Computed values

We ran DFT (r2SCAN) on rhombohedral Y4Mg3Bi (R-3m) and found that its yttrium 4d density of states at the Fermi energy per eV per yttrium atom is 1.06, its bismuth 6s density of states at the Fermi energy per eV per bismuth atom is 0.049 and its bismuth 6p density of states at the Fermi energy per eV per bismuth atom is 0.14.
When tetragonal LiAgCu2Br4 (I-42m) is calculated with r2SCAN+rVV10, the electric field gradient (EFG) Vzz at lithium nuclei is -0.041 ×10²¹ V/m², the (Vxx − Vyy)/Vzz at the Li site is 0.00, the modulus of the lithium nuclear quadrupole coupling e²Qq/h is 0.040 MHz, the highest nuclear quadrupole resonance frequency of lithium is 0.020 MHz, the electric field gradient (EFG) Vzz at silver nuclei is -0.68 ×10²¹ V/m² and the (Vxx − Vyy)/Vzz at the Ag site is 0.00.
We ran DFT (r2SCAN) on TaCrGe (P-62m) and found that its density of states at the Fermi energy including spin-orbit interaction is 0.61 per eV per atom.
We ran DFT (r2SCAN) on tetragonal Mg2Co5GaB2 (P4/mbm) and found that its electric field gradient (EFG) Vzz at magnesium nuclei is -0.47 ×10²¹ V/m², its (Vxx − Vyy)/Vzz at the Mg site is 0.84, its modulus of the magnesium nuclear quadrupole coupling e²Qq/h is 2.28 MHz, its highest nuclear quadrupole resonance frequency of magnesium is 0.618 MHz, its electric field gradient (EFG) Vzz at gallium nuclei is 3.72 ×10²¹ V/m² and its (Vxx − Vyy)/Vzz at the Ga site is 0.00.
When tetragonal MoRh6Sn (P4/mmm) is calculated with DFT (r2SCAN), the formation energy from the elements is -0.30 eV/atom.
When monoclinic Ge3MoF9 (Cc) is calculated with r2SCAN+U, the mean Bader charge on germanium atoms is 1.54 e, the mean Bader charge on molybdenum atoms is 2.19 e and the mean Bader charge on fluorine atoms is -0.76 e.
When trigonal HfMnAs2 (P-3m1) is calculated with DFT (r2SCAN), the normalized volume derivative of the magnetic moment, (V/M)(dM/dV) is 0.56 and the bulk modulus B is 91.0 GPa.
When cubic HfFePtAl (F-43m) is calculated with DFT (r2SCAN), the 5d orbital population per Hf atom (occupied states) is 3.1, the occupied Hf 5d band centre relative to EF is -3.12 eV, the 3d orbital population per Fe atom (occupied states) is 7.0, the occupied Fe 3d band centre relative to EF is -1.48 eV, the 5d orbital population per Pt atom (occupied states) is 8.8 and the occupied Pt 5d band centre relative to EF is -4.55 eV.